Calculated properties

With HISS, we obtain for SnC7 in P-43m (remark: doubtful: it includes the strain energy of another functional's geometry) an enthalpy of mixing ΔH_mix with respect to pure Fd-3m tin and Fd-3m carbon of 1453 meV atom⁻¹.